First-principles data

CrRu2Zn (space group No. 123)
functional: HSE06 hybrid DFT
E_form: 0.21 eV/atom

ZrTiNb2Si8 (space group No. 21)
functional: PET-OMat-S (machine-learned potential)
E_form: -0.54 eV/atom

Sc2Pd2Sn (space group P4/mbm)
functional: MS0
E_form: -0.99 eV/atom

InAl4PAs4 (space group No. 8)
functional: r2SCAN meta-GGA
E_form: -0.59 eV/atom

Nb8Rh (space group I4/mmm)
functional: r2SCAN meta-GGA
E_form: -0.16 eV/atom

Y3Sc3RhPb2 (space group No. 189)
functional: optPBE-vdW
E_form: -0.56 eV/atom

SrZrO3 (space group No. 74)
functional: r²SCAN+rVV10
remark: doubtful: it includes the strain energy of another functional's geometry
E_form: -3.70 eV/atom
experiment: SrZrO3 (Pnma): formation enthalpy -422.6 kcal/mol (298 K)

GeC7 (space group No. 8)
functional: r2SCAN meta-GGA
E_form: 0.69 eV/atom